DFT results

[GGA-PBEsol] La₆As₂PSb₃ in C2/m, #12: formation energy per atom = -1.38 eV atom⁻¹
[r2SCAN+rVV10] ordered Hf₀.₂Zr₀.₈S₀.₆Se₁.₄ in P3m1, #156, uniaxial strain ∥ [112̄0]: +2%: volume = 25.0 Å³ per atom
[HSE] RuLu₂LiO₆ in P2₁/c, #14, in the unit cell of LiLa₂RuO₆: magnetization M = 0.30 μB per atom
[SCAN+rVV10] AlIn₂P₂Sb in P3m1, #156: volume = 26.4 Å³ per atom